Computed values

Sc₆WO₁₂ [R3̄, rhombohedral]; DFT-r2SCAN; bulk modulus B: 181 GPa
H-LaBO₃ [P2₁/m, monoclinic]; DFT-HSE06; theoretical minimum direct band gap: 6.56 eV; bandgap calculated with spin–orbit coupling (SOC): 6.23 eV; crystallographic density D_x: 5.11 g/cm^3; energy relative to competing phases: 10 meV per atom; vs experiment: density = 5.06 g/cm³ (high-temperature monoclinic, directly measured density)
ErTl7 [P4/mmm], (001) surface; DFT-r2SCAN; r2SCAN E_ads(NH₃, molecular): -0.16 eV
Bi₂MgS₄ [Fd3̄m, cubic], (310) surface plane; r2SCAN+rVV10; E_surf: 0.52 J/m^2